First-principles data

| crystal | symmetry | case | functional | remark | result | experiment |
|---|---|---|---|---|---|---|
| Ga2Te3 | I41md, No. 109 | As on the Te site (AsTe) (2-fold site), 1 in 18 | PBE0 | - | calculated largest gap near EF 1.477 eV; calculated HOMO-LUMO gap 1.477 eV; net spin magnetisation per cell 1 μ_B; maximum site-projected spin moment 0.456 μ_B | undoped Ga2Te3 (defect zincblende, F-43m): band gap = 1.35 eV |
| MgZrNi2 | Fm-3m | (110) surface, 6.6 Å film | r²SCAN | - | work function Φ 3.96 eV | - |
| Ti6N2O(10-10) slab | P-31m, No. 162 | 4.5 Å film | HISS | - | N(E) within ~0.2 eV of EF 0.511 states/eV per atom | - |
| RbNbI4Cl2 | P-1, No. 2 | - | AM05 | - | hole effective mass mh* harmonically averaged over directions 0.461 mₑ | - |
| Sr2La2O5 | Cmce | Ba substituting for La, 1 in 8 | GGA-PBEsol | - | substitutional energy 3.94 eV | - |
| Mn2Fe2Ni3 | I4mm | - | MACE-MPA-0 (machine-learned potential) | - | single-crystal elastic constant C44 128.4 GPa; ν_VRH 0.221 | - |
| Be2C | Fm-3m | - | HSE | - | ν_VRH 0.080; polycrystalline P-wave velocity 14.75 km s⁻¹; isotropic aggregate VS 9.965 km s⁻¹; elastic Debye temperature θD 1721 K | Poisson's ratio = 0.1 (ceramic, 298 K, hot pressed, 92% dense, 90-96% pure) |
| MgCd2Te3(110) slab | Cmc21, No. 36 | 13.5 Å film | HSE | - | γ_surf 0.25 J/m2 | - |
| Al2O3 | Pm | Cl substituting for O (site 8 of 9), 1 in 18 | r²SCAN | - | net spin magnetisation per cell 1 μ_B; maximum site-projected spin moment 0.115 μ_B | - |
| Mo2C(010) slab | Pnnm, No. 58 | 10.4 Å film | r2SCAN+D3(BJ)-ATM | - | N(E) within ~0.2 eV of EF 0.608 states/eV per atom | - |
| Cu2ZrS3 | C2/m, No. 12 | - | HSE | - | minimum atomic pair distance r_min 2.235 Å | - |
| MnFe3(110) slab | P4/mmm, No. 123 | 5.9 Å film | r²SCAN | doubtful: the cells may be in different spin or electronic states, so their differences needn't come from the stated change | work function Φ 4.84 eV | - |
| ordered Sn0.8Ge0.2Te(11-20) slab | R-3m, No. 166 | 4.4 Å film | GGA-PBEsol | - | ionisation energy 4.43 eV | - |
| Nb4InTe4Se4 | F-43m, No. 216 | - | MS1 | - | N(E) within ~0.4 eV of EF 0.622 states/eV per atom | - |
| Ba2CdSe2F2 | P-4m2, No. 115 | neutral native Ba interstitial (Ba_{i}), 28-atom cell | HSE | - | calculated largest gap near EF 1.474 eV; calculated HOMO-LUMO gap 1.472 eV | - |
| alpha-Ti3C2Si | - | Mo on the Si site (MoSi), 1 in 8 | r²SCAN | - | N(E) within ~0.4 eV of EF 0.341 states/eV per atom | - |